{"formula": "MgBeSe2", "sg": "I-42d", "xc": "DFT (r2SCAN)", "average volume per atom [Å³ per atom]": 21.3}
{"formula": "Nb5Co3", "sg": "P4/mmm", "xc": "DFT (r2SCAN)", "crystallographic density Dx [g/cm3]": 8.51, "formation energy with respect to competing phases [meV/atom]": 95, "E_coh [eV atom⁻¹]": 5.80, "total density of states (TDOS) at EF [per eV per atom]": 0.61}